1. Zn4TeS3 in Pmn21: derived from AMSET without the carriers' screening of phonons (r2SCAN's bands fitted to HSE06's, with spin-orbit coupling), and from the phonons' Boltzmann equation (r2SCAN+rVV10) peak p-type ZT at 600 K with the lattice thermal conductivity scaled from 300 K 0.0467
2. Zn₃Ag₄ in I4/mmm, (001) surface plane: DFT-r2SCAN surface energy γ 0.97 J/m^2
3. Sc₅Si₂S₂ in Cmce: DFT-r2SCAN rigidity modulus 54 GPa, Young's modulus (Y) 136 GPa
4. Sn₂MgO₅ in Cmcm: r2SCAN+rVV10 BTE-calculated LTC along the a axis at 300 K using r2SCAN 11.56 W/mK, phonon thermal conductivity along b at 300 K from r²SCAN Boltzmann transport calculations 9.87 W/mK, r2SCAN BTE lattice thermal conductivity along c at 300 K 11.11 W/mK, phonon mean free path at 50% cumulative lattice thermal conductivity at 300 K (BTE, r2SCAN) 88.9 nm, average lattice thermal conductivity κL at 300 K without isotope scattering (Boltzmann transport equation, r2SCAN) 10.96 W/mK, fractional four-phonon contribution to the inverse lifetime of heat-carrying phonons at 300 K from Boltzmann transport theory at the r2SCAN level 10.9 %
5. h-InYO₃: a photodiode's simulation (drift-diffusion, with HSE06's gap and AMSET on r2SCAN's bands) photodiode f_3dB 6.16 GHz, bandwidth × quantum efficiency 6.16 GHz, J_sat 518.8 A/cm², quantum efficiency η at λ = 193 nm 100 %
6. Zn₃PtBa in Imma: DFT-r2SCAN net magnetic moment μ 0.00 Bohr magnetons per atom
7. B2 AlCo: r2SCAN+rVV10 rigidity modulus 140 GPa, Young's modulus (Y) 334 GPa [measured: Young's modulus = 294 GPa (B2)]
8. ZnK₂Te₂ in Ibam: DD-r2SCANH with spin-orbit coupling difference between the lowest direct and fundamental band gaps (E_dir − Eg) in DD-r2SCANH 0.22 eV
9. hexagonal antiperovskite BiBa₃N: DFT-HSE06 net magnetic moment μ 0.00 Bohr magnetons per atom
10. CuCa₂N₂ in I4/mmm: r2SCAN+rVV10 atomic volume 15.2 Å³ per atom
11. ErHo₆S₈ in Fm3̄m: DFT-r2SCAN (remark: 4f moments left out) net magnetic moment μ 0.00 Bohr magnetons per atom
12. BiPbO₂Br in I4mm: r2SCAN+rVV10 atomic volume 20.3 Å³ per atom
13. Mo₂Mg₄O₉ in C2/c: HSE06, of the electrons alone, at long wavelengths double refraction 0.084, refractive index n 2.009
14. ZrRh3B in Pm-3m, (210) surface: DFT-r2SCAN surface energy γ 2.36 J/m^2
15. VZn₂N₃ in Cmc2₁, wavelength: 405, thickness: 400, diameter: 20, bias: 0.8, gap: HSE06, bands: semilocal, electron mobility: 15: a device simulation on DFT inputs (remark: with an input set by hand) μe in the photodiode 15.0 cm2/V·s
16. SnTi₂O₆ in P3̄1m, gap: HSE06, wavelength: 193, thickness: 500: DFT-r2SCAN calculated Kane energy at the minimum direct band gap 0.02 eV